Simulation summary

We ran PBE+D3 on CuAu-I ordered InGaAs2 in P-4m2 and found that its ΔE (vs. P3m1 phase) is -19.75 meV atom⁻¹. We ran MACE-MPA-0 (machine-learned potential) on Ba3ZnP2Te in P4/mmm and found that its bulk modulus is 34 GPa. When Ta2NbAsO10 in Pm is calculated with AM05, the DOS within ~0.4 eV of E_F is 0.065 states/eV per atom. When WN (tungsten mononitride) in P63mc (at 8 GPa) is calculated with CHGNet 0.3.0 (machine-learned potential), the lowest zone-center optical phonon frequency (negative if imaginary) is 34.58 cm^-1.